Formula  Symmetry  Case  Functional  Remark  Result
Al1 Lu1 Pd1  P-62m  (10-11) top surface, current along [-12-10], single crystal with fully diffuse surfaces  PBEsol + a Boltzmann size-effect model  not checked against measurements; its bulk resistivity comes from a calculation that missed its lab check; the lattice has imaginary phonons at 295 K in one or more functionals  square-wire resistivity at 295 K and 5 nm linewidth 69.8 uOhm cm; square-wire resistivity at 295 K and 10 nm linewidth 54.5 uOhm cm; square-wire resistivity at 295 K and 20 nm linewidth 46.5 uOhm cm
atomic H adlayer on Si/Ti-terminated Ti5Si3(0001)  -  1.44 nm² cell  rev-vdW-DF2  the program warned about an electronic state  work function for an areal density of 0.7 adsorbates per nm² 4.52 eV; work function for an areal density of 20.8 adsorbates per nm² 4.55 eV; mean atoms-in-molecules (Bader) net charge per adsorbate at 20.8 per square nanometre -0.61 e